DFT results

Y2C electride (R-3m), (11-20) surface, 9.0 Å film by DFT (PBE) => surface energy 1.29 J/m²
(11-20) InAl2N2P surface (No. 156), 5.2 Å slab by AM05 (remark: doubtful: it includes the strain energy of another functional's geometry) => surface energy 1.08 J/m²
(11-20) HfZrCN surface (No. 160), 9.8 Å slab by vdW-DF (remark: doubtful: it includes the strain energy of another functional's geometry) => surface energy 3.11 J/m²
(110) HfTiGe2Si2 surface (No. 22), 4.3 Å slab by DFT (PBEsol) => surface energy 1.91 J/m²
(010) TaWSi4 surface (No. 65), 4.0 Å slab by SevenNet-0 (machine-learned potential) => surface energy 1.41 J/m²
TiVO4 (Cmmm), (010) surface, 6.5 Å film by AM05 (remark: doubtful: it includes the strain energy of another functional's geometry) => surface energy 0.33 J/m²
rutile (TiO2), (110) surface plane, 16.2 Å slab by PET-OMat-S (machine-learned potential) => surface energy 0.53 J/m²; vs experimental value: TiO2 (rutile, P42/mnm): mean surface energy = 2.2 J/m² (calorimetry)
(100) InAl2Sb3 surface (No. 119), 4.4 Å slab by DFT (PBEsol) => surface energy 0.48 J/m²
rock-salt BaTe (Fm-3m), (110) surface, 19.7 Å film by SevenNet-0 (machine-learned potential) => surface energy 0.38 J/m²
(100) ordered PtGe0.5Si0.5 surface (No. 51), 9.9 Å slab by RPBE (remark: doubtful: it includes the strain energy of another functional's geometry) => surface energy 0.33 J/m²
HfNiSi2 (Pmn21), (100) surface, 7.7 Å film by vdW-DF (remark: doubtful: it includes the strain energy of another functional's geometry) => surface energy 1.13 J/m²
FeB (Cmcm), (001) surface, 8.9 Å film by DFT (PBE) (remark: doubtful: it includes the strain energy of another functional's geometry) => surface energy 3.01 J/m²
(001) BiSb surface (No. 10), 19.2 Å slab by DFT (PBEsol) => surface energy 0.31 J/m²
TaMo (Cmmm), (010) surface, 14.0 Å film by DFT (PBEsol) (remark: doubtful: it includes the strain energy of another functional's geometry) => surface energy 2.81 J/m²
MgAl (R-3m), (10-10) surface, 14.0 Å film by revPBE (remark: doubtful: it includes the strain energy of another functional's geometry) => surface energy 0.71 J/m²
(11-20) Ti4SiPd surface (No. 187), 9.0 Å slab by PET-MAD-S 1.6 (machine-learned potential) => surface energy 1.83 J/m²